Calculations on cubic Nb7Ru (Im-3m, cubic) (+1.5% uniaxial strain along [001]) with DFT (PBEsol) yield an electronic density of states near the Fermi level (within about 0.2 eV) of 1.049 states/eV per atom, a strain energy of 2.645 meV/atom and a uniaxial stress (tension positive) of 3.286 GPa. With DFT-LDA, we obtain for Cu3InSnBi (R3) (on the lattice of Au3InSnBi) (remark: doubtful) an electronic density of states near the Fermi level (within about 0.2 eV) of 0.421 states/eV per atom. With MS0, we obtain for monoclinic Ti5Mg2 (C2/m, monoclinic) (+1.5% uniaxial strain along [010]) an electronic density of states near the Fermi level (within about 0.2 eV) of 1.249 states/eV per atom. With DFT (PBEsol), we obtain for HfTiBr6 (P-31m) (+4.5% biaxial strain in the (11-20) plane) an electronic density of states near the Fermi level (within about 0.2 eV) of 0.779 states/eV per atom and a spin polarization near the Fermi level of 83.29 %.